First-principles data

crystal & space group & method & calculated excess of the optical onset over the energy gap [eV] & optical absorption edge at 10 μm⁻¹ (direct transitions only) [eV] & α at 589 nm (direct transitions only) [per μm] & limiting efficiency of a 0.5-micrometre-thick solar cell based on the direct absorption spectrum [%] \\
\hline
NiCr(PO$_4$)$_2$ & P2$_1$/m, #11 & r2SCAN+U shifted to the HSE06 gap & 0.01 & 1.93 & 23 & 28.7 \\
Cu$_2$ZrTeSe$_2$ & C2/m, #12 & r2SCAN shifted to the HSE06 gap & 0.26 & 1.74 & 16 & 16.9 \\